Zn2Lu2AlGaSe2Te6 (P1, No. 1) by DFT-r2SCAN => hole mass (harmonic mean over directions) 0.786 m_e, energy of mixing from ZnLuAlSeTe3 and ZnLuGaSeTe3 in the P1 structure -0.020 meV/atom
HfTi3C2N2 (R3m), (11-20) surface, 4.6 Å film by DFT-r2SCAN => mean distance to the nearest neighbour 2.059 Å, distance between the film's outermost nuclei 3.236 Å, shortest distance between two atoms 1.924 Å
La3SnO3 (P-1) by OFR2 (remark: doubtful) => density of states within about 0.4 eV of the Fermi level 0.221 states/eV per atom
Ti2Cr2C3 (R-3m, No. 166) by DFT-PBEsol => volume 10.0 Å³/atom
Ti3AlC (R-3m), Sn substituting for Al, 1 in 7 by r²SCAN+SOC => density of states within about 0.4 eV of the Fermi level 0.693 states/eV per atom
Mn6Co5Ni (Immm, No. 71), (001) facet, 6.0 Å thick layer by BEEF-vdW (remark: doubtful: it includes the strain energy of another functional's geometry) => surface energy 2.48 J/m2
Nb2V5Mo5 (C2/m, No. 12), neutral vanadium monovacancy (v_V) (next to 6 Mo, 4 Nb and 4 V), 36-site supercell, all Δμ = 0 relative to the elemental phases by r²SCAN+SOC (remark: doubtful: it includes the strain energy of another functional's geometry) => formation energy 4.04 eV
ScPdGa, (001)-oriented film, thickness ≈ 8 Å, Si substituted for the outermost Ga by DFT-PBEsol => density of states within about 0.2 eV of the Fermi level 0.574 states/eV per atom